DFT results

r2SCAN+SOC run on Zr-Zn-Al compound Zr4Zn3Al in P4/mmm, (110) slab, film 6.5 angstroms in thickness (remark: doubtful: it includes the strain energy of another functional's geometry) finished: γ_surf = 1.71 J m⁻²
SCAN+rVV10 run on indium gallium nitride In6GaN7 in Imm2 finished: calculated energy gap between occupied and unoccupied states = 0.000 eV
PBEsol run on Cd2MnSbO6 in C2/m, point defect Hg_Cd, sublattice concentration 1/8 (remark: not the ground state) finished: net spin magnetisation per cell = 16 μB, highest spin moment of any atom = 3.300 μB
PBEsol run on Pd4CuIn in C2/m, (010) surface, 7.6 Å film finished: calculated band gap = 0.00 eV
r2SCAN run on ordered Cd0.5Hg0.5Se0.25Te0.25S0.5 in Cm finished: V/N = 28.9 Å^3/atom
LDA run on Mg6Sb2N in Fm-3m finished: V/N = 19.0 Å^3/atom
PBEsol run on cesium gallium bromide CsGaBr4 in Pnma, (100) slab, film 12.2 angstroms in thickness finished: conduction band minimum below the vacuum level = 3.36 eV
PBEsol run on Ag2Mo2O7 in P-1, Mn substituting for Ag (5-fold site), 1 in 8 (remark: doubtful: the moment doesn't fit the electron count, so bands are partly filled on this k-mesh) finished: net spin magnetisation per cell = 4.869 μB, highest spin moment of any atom = 3.897 μB
r2SCAN run on AuZnGe in F-43m, Hg substituting for Au, 1 in 8 finished: density of states within about 0.4 eV of the Fermi energy = 0.267 states/eV per atom
PBEsol run on calcium zinc nitride Ca2ZnN2 in I4/mmm, point defect Cu_Zn, sublattice concentration 1/5 finished: lattice parameter a = 3.535 Å, lattice parameter c = 12.44 Å, average distance from the impurity site to the 2 nearest atoms = 1.818 Å, ΔV/V (per-atom volumes) = -0.998 %
HSE06 run on CrPSe4 in P-1, point defect Li_i^{×}, 36-atom cell, chemical potentials of the pure elements (remark: doubtful: it includes the strain energy of another functional's geometry) finished: ΔEf = -1.19 eV
r2SCAN run on hafnium zirconium sulfide Hf4Zr2S3 in P-1 finished: E_f = -1.19 eV atom⁻¹
vdW-DF2 run on AgMnTiS4 in Imma, Pt substituting for Ag, 1 in 4 finished: density of states within about 0.4 eV of the Fermi energy = 0.605 states/eV per atom, net spin magnetisation per cell = 0.054 μB, highest spin moment of any atom = 2.463 μB
mBEEF run on potassium thallium chloride KTlCl4 in I41/a, (001) slab, film 7.5 angstroms in thickness finished: conduction band minimum below the vacuum level = 5.03 eV
r2SCAN run on CoCr2Se4 in C2/m, (110) surface, 6.8 Å film finished: calculated band gap = 0.00 eV
r2SCAN+D3(BJ)-ATM run on zirconium sulfide Zr3S in P1, point defect S_i^{×}, 32-atom cell, S-rich growth conditions finished: ΔEf = -0.78 eV